[r2SCAN+rVV10] V₄Mo₃O₁₉ (space group P2₁/m, monoclinic), (001) surface: surface energy = 0.19 J/m²
[r2SCAN+rVV10] Ag₃AlP₂ (space group Ibam, orthorhombic): volume = 19.6 Å³ per atom
[r2SCAN] RaSnWO6 (space group Pnma): calculated least direct gap = 3.70 eV
[r2SCAN] Nb₃N₄ (space group Fd-3m, cubic): density = 6.57 g/cm³, energy above competing phases = 158 meV/atom, cohesive energy = 6.55 eV/atom, states at Fermi level = 0.36 per eV per atom
[r2SCAN+U] Mn₃SiO₈ (space group Pmc2₁, orthorhombic): shear modulus = 95 GPa, Young's modulus = 238 GPa
[r2SCAN+U] Mg₃Mo₂O₆ (space group C2/c, monoclinic): density = 5.06 g/cm³, energy above competing phases = 45 meV/atom
[r2SCAN] LiCuMnSe2 (space group P3m1): formation energy = -0.83 eV per atom
[r2SCAN] orthorhombic MgSiN₂ (space group Pna2₁, orthorhombic), (010) surface: surface energy = 2.16 J/m²
[r2SCAN+rVV10] Ca₃LaAs₃ (space group R3c, rhombohedral): bulk modulus = 52 GPa
[r2SCAN] GdCu3O3 (space group P63/mmc): density = 6.58 g/cm³, energy above competing phases = 316 meV/atom, cohesive energy = 4.80 eV/atom, states at Fermi level = 0.31 per eV per atom
[r2SCAN] CaSc₅V₃ (space group P2₁/c, monoclinic): largest atomic moment = 1.91 μB, magnetisation = 0.16 T, size of the spin polarisation at Fermi level = 6 %
[r2SCAN] YV4O8 (space group P21/c): formation energy = -2.93 eV per atom